Simulation summary

Q: What does r2SCAN meta-GGA give for monoclinic La2NiPdCu (space group P21/m)?
A: The reflectance at 450 nm is 50 %, the reflectance at 550 nm is 51 %, the reflectance at 633 nm is 52 % and the reflectance at 650 nm is 52 %.

Task: estimate the r2SCAN+U result for Na2SrNpF8 (space group I-4m2).
Answer: average volume per atom 14.3 A^3/atom

Task: estimate the r2SCAN meta-GGA result for monoclinic K2ThMo3O12 (space group C2/c).
Answer: B/G 1.74, compressional wave velocity 3.83 km/s, sound velocity v_T (shear mode) 2.18 km/s, mean acoustic wave velocity 2.42 km/s, Debye temperature (Θ_D) 290 K and amorphous limit of the lattice thermal conductivity 0.73 W m⁻¹ K⁻¹

Q: What does r2SCAN meta-GGA give for orthorhombic Sc6Rh5Pd (space group Immm)?
A: The ε′(633 nm) is -5.5 and the absorptive part ε_2 of the complex permittivity for 633 nm light is 11.

Q: What does r2SCAN meta-GGA give for cubic Ni2MnAl (space group Fm-3m)?
A: The reflectance at 450 nm is 42 %, the reflectance at 550 nm is 46 %, the reflectance at 633 nm is 44 % and the reflectance at 650 nm is 44 %.

Q: What does r2SCAN+rVV10 give for monoclinic IrBi4Br2 (space group C2/m)?
A: The average atomic basin volume of iridium from Bader analysis is 21.3 Å3, the average atomic basin volume of bismuth from Bader analysis is 30.8 Å3 and the average atomic basin volume of bromine from Bader analysis is 37.1 Å3.

Q: What does HSE06 hybrid DFT give for TlTiSbO4 (space group P21/m)?
A: The calculated smallest direct gap is 4.23 eV, the calculated SOC-corrected band gap is 4.00 eV and the calculated smallest direct gap including spin–orbit coupling (SOC) is 4.14 eV.

Task: estimate the r2SCAN meta-GGA result for monoclinic Al2Te4O11 (space group P21/c).
Answer: electron effective mass along b 2.6 m_e, electron effective mass along an axis tilted 19 degrees from [101] 8.8 m_e and electron effective mass along [10−1] 18 m_e